DFT results

compound & symmetry & case & method & static k value \\
\hline
Ga2SiTe & I-42d & +1% uniaxial strain along [001] & r2SCAN meta-GGA & 14.7 \\
monoclinic ordered Ba₀.₂Ca₀.₈Te & C2/m & -3% biaxial strain in the (001) plane & DFT (PBEsol) & 12.6 \\